Calculations on the Si monovacancy on the mixed Si–W termination of C11b WSi2(103) (unreconstructed surface) with r²SCAN + transition-state theory with r²SCAN vibrations (remark: this method missed its lab check on pure metals' adatoms; this ideal face wouldn't be stable in equilibrium) yield a log10 of the defect diffusivity along [010] in cm²/s at 300 °C of -9.3.
Calculations on the Mo adatom on Si-terminated C11b MoSi2(112) (top atoms shifted to the lowest form found in the cut's own cell) with r²SCAN + transition-state theory with r²SCAN vibrations (remark: this method missed its lab check on pure metals' adatoms; a lower path may exist; may depend on the cell's size; uses lower magnetic states in which it wasn't relaxed; this form of the face wouldn't be stable in equilibrium) yield a log10 of the defect diffusivity along [11-1] in cm²/s at 300 °C of -14.7.